Computed values

According to vdW-DF2, WCl5 adsorbed on bare Mo(110) (coverage 0.89 per nm², reacted: split into WCl (on Mo) and 4 × Cl (on Mo), 4 W-Cl bonds opened) (remark: the same calculation in r2SCAN+rVV10 missed its lab check; other products may be lower) has a reactive adsorption energy from the gas (negative if exothermic) of -6.34 eV. According to ωB97M-V//r2SCAN+rVV10, SiMe3Cl adsorbed on hydroxylated monoclinic HfO2(-111), with 2.3 terminal OH and 2.3 bridging OH per nm² (coverage 0.76 per nm², reacted: split into SiC3H9 (on O) and Cl (on Hf), 1 Si-Cl bond opened) (remark: not checked against measurements; other products may be lower) has a reactive adsorption energy from the gas (negative if exothermic) of -1.98 eV. According to HSE06-D3//r2SCAN+rVV10, AlMe3 adsorbed on hydroxylated anatase TiO2(001), with 4.7 terminal OH per nm² (coverage 0.78 per nm², reacted: split into AlCH3 (on O) and C2H6 (unbound), 2 Al-C bonds opened and 1 C-C bond formed) (remark: not checked against measurements; electrons probably enter the slab's conduction band, so it's sensitive to the cell and method; the real surface's reconstruction is left out; counts from the monomer, though the vapour can be largely dimers; other products may be lower) has a reactive adsorption energy from the gas (negative if exothermic) of -2.04 eV. At the rev-vdW-DF2 level, H2O2 on an initially clean (111) surface of CoSi2, topmost layers Si-Co-Si (coverage 0.91 per nm², reacted: split into OH (on Si) and OH (on Co and Si), 1 O-O bond opened) (remark: not checked against measurements; other products may be lower) shows a reactive adsorption energy from the gas (negative if exothermic) of -5.15 eV. According to rev-vdW-DF2//r2SCAN+rVV10, AlMe2(OiPr) adsorbed on Si(100)-(2×1), with one Cl on each dimer atom (coverage 0.85 per nm², reacted: split into AlC4H10OCl (with Cl from the surface, unbound) and CH3 (on Si), 1 Al-C bond opened) (remark: not checked against measurements; counts from the monomer, though the vapour can be largely dimers; other products may be lower) has a reactive adsorption energy from the gas (negative if exothermic) of -1.34 eV. At the RPBE-D3//r2SCAN+rVV10 level, GaMe3 adsorbed on dried amorphous SiO2, with strained, exposed Si and 1.4 free OH per nm² (coverage 0.69 per nm², reacted: split into GaC2H6 (on O) and CH3 (on Si), 1 Ga-C bond opened) (remark: the same calculation in r2SCAN+rVV10 missed its lab check; one small patch, and a learned potential made the glass; the surface is metastable, as it has a lower form; other products may be lower) shows a reactive adsorption energy from the gas (negative if exothermic) of -2.90 eV. According to rev-vdW-DF2, B2H6/(2×2)-O/Ir(111) with a quarter monolayer of fcc-site O (coverage 0.98 per nm², reacted: split into B2H4 (on Ir and O) and 2 × H (on Ir), 2 B-H bonds opened) (remark: not checked against measurements; other products may be lower) has a reactive adsorption energy from the gas (negative if exothermic) of -2.13 eV. According to r2SCAN+rVV10, the XeF2 adsorption complex on Si0.5Ge0.5(100)-(2x1) at an chlorine coverage of one atom per dimer atom (coverage 0.82 per nm², reacted: split into Xe (unbound), F (on Ge and Si) and F (on Si), 2 Xe-F bonds opened) (remark: not checked against measurements; one random arrangement of the alloy; other products may be lower) has a reactive adsorption energy from the gas (negative if exothermic) of -5.23 eV. At the r2SCAN+rVV10 level, ZnEt2 adsorbed on bare Cu2O(111) (coverage 0.81 per nm², reacted: split into ZnC2H5 (on Cu and O) and C2H5O (with O from the surface, unbound), 1 Zn-C bond opened) (remark: not checked against measurements; other products may be lower) shows a reactive adsorption energy from the gas (negative if exothermic) of -2.60 eV. According to RPBE-D3//r2SCAN+rVV10, hydroxylated α-Al2O3(1-102) with 4.1 terminal OH and 4.1 bridging OH per nm², with H2S adsorbed (coverage 0.82 per nm², reacted: split into SH (on Al) and H (on O), 1 S-H bond opened) (remark: not checked against measurements; other products may be lower) has a reactive adsorption energy from the gas (negative if exothermic) of -1.43 eV. At the RPBE-D3//r2SCAN+rVV10 level, atomic F adsorbed on Ge(111), with one H on each top Ge atom (coverage 0.80 per nm², reacted: HF (with H from the surface, unbound)) (remark: not checked against measurements; other products may be lower) shows a reactive adsorption energy from the gas (negative if exothermic) of -3.12 eV. According to rev-vdW-DF2, the BCl3/β-Mo2N(001) adsorption system, bare surface (coverage 0.69 per nm², reacted: split into B (on Mo) and 3 × Cl (on Mo), 3 B-Cl bonds opened) (remark: the same calculation in r2SCAN+rVV10 missed its lab check; the surface is metastable, as it has a lower form; other products may be lower) has a reactive adsorption energy from the gas (negative if exothermic) of -5.14 eV.